Calculated properties

NiMoO3 (P1, No. 1)
functional: r2SCAN+U
formation enthalpy: -1.6 eV per atom

ZrTaCo2 (P2_1/m, No. 11)
functional: GGA-PBEsol
theoretical density: 11.00 g/cc
decomposition energy ΔE_d (compound minus competing phases): 26 meV/atom
density of states at the Fermi energy: 1.03 per eV per atom